First-principles data

## CuAu-ordered InGaP2 (P-4m2)
GFN1-xTB (tight binding) results
transverse speed of sound in a polycrystal: 2.704 km/s
elastic Debye temperature: 311.9 K